TiN in Fm-3m, cubic, boron at an interstitial site (B_i), most stable site, B next to 3 N and 1 Ti / r2SCAN / vibrational energy ħω of B in the fixed host (lowest of three modes) 98 meV / vibrational energy ħω of B in the fixed host (middle of three modes) 98 meV / vibrational energy ħω of B in the fixed host (highest of three modes) 98 meV
RhAl in Pm-3m, cubic, boron at an interstitial site (B_i), most stable site, B next to 2 Rh and 4 Al / r2SCAN / vibrational energy ħω of B in the fixed host (lowest of three modes) 61 meV / vibrational energy ħω of B in the fixed host (middle of three modes) 61 meV / vibrational energy ħω of B in the fixed host (highest of three modes) 126 meV
RuSi in Pm-3m, B migration by the interstitial mechanism, at the highest saddle for diffusion in three dimensions, B next to 3 Si and 2 Ru / r2SCAN / vibrational energy ħω of B in the fixed host (lower of two modes across the path) 88 meV / vibrational energy ħω of B in the fixed host (higher of two modes across the path) 106 meV
RhSi in Pnma, orthorhombic, interstitial boron diffusion, at the highest saddle for diffusion in three dimensions, B next to 4 Rh and 3 Si, host Si displaced off the lattice sites / r2SCAN / vibrational energy ħω of B in the fixed host (lower of two modes across the path) 52 meV / vibrational energy ħω of B in the fixed host (higher of two modes across the path) 66 meV
TaN in P-6m2, hexagonal, interstitial boron diffusion, at rest B takes a site of N and pushes that atom out, at the highest saddle for diffusion within the (001) plane, B next to 2 N / r2SCAN / vibrational energy ħω of B in the fixed host (lower of two modes across the path) 86 meV / vibrational energy ħω of B in the fixed host (higher of two modes across the path) 106 meV
RuAl in Pm-3m, cubic, boron at an interstitial site (B_i), most stable site, B next to 2 Al and 4 Ru / r2SCAN / vibrational energy ħω of B in the fixed host (lowest of three modes) 74 meV / vibrational energy ħω of B in the fixed host (middle of three modes) 74 meV / vibrational energy ħω of B in the fixed host (highest of three modes) 112 meV
TiC in Fm-3m, cubic, B bound to the Ti vacancy, B next to 4 C, host C displaced off the lattice sites / r2SCAN / vibrational energy ħω of B in the fixed host (lowest of three modes) 56 meV / vibrational energy ħω of B in the fixed host (middle of three modes) 68 meV / vibrational energy ħω of B in the fixed host (highest of three modes) 100 meV
CuAl2 in I4/mcm, tetragonal, interstitial boron diffusion, at the highest saddle for diffusion along [001], B next to 4 Al and 2 Cu / r2SCAN / vibrational energy ħω of B in the fixed host (lower of two modes across the path) 62 meV / vibrational energy ħω of B in the fixed host (higher of two modes across the path) 76 meV
Ru in P63/mmc, B migration by the interstitial mechanism, at the highest saddle for diffusion along [001], B next to 3 Ru / r2SCAN / vibrational energy ħω of B in the fixed host (lower of two modes across the path) 104 meV / vibrational energy ħω of B in the fixed host (higher of two modes across the path) 104 meV
NiAl in Pm-3m, cubic, B bound to the Ni vacancy, B next to 8 Al and 6 Ni / r2SCAN / vibrational energy ħω of B in the fixed host (lowest of three modes) 33 meV / vibrational energy ħω of B in the fixed host (middle of three modes) 33 meV / vibrational energy ħω of B in the fixed host (highest of three modes) 33 meV
Ti in P63/mmc, hexagonal, boron at an interstitial site (B_i), most stable site, B next to 6 Ti / r2SCAN / vibrational energy ħω of B in the fixed host (lowest of three modes) 69 meV / vibrational energy ħω of B in the fixed host (middle of three modes) 69 meV / vibrational energy ħω of B in the fixed host (highest of three modes) 74 meV
TiSi in Pnma, orthorhombic, B bound to the Si vacancy, B next to 2 Si and 7 Ti / r2SCAN / vibrational energy ħω of B in the fixed host (lowest of three modes) 48 meV / vibrational energy ħω of B in the fixed host (middle of three modes) 48 meV / vibrational energy ħω of B in the fixed host (highest of three modes) 55 meV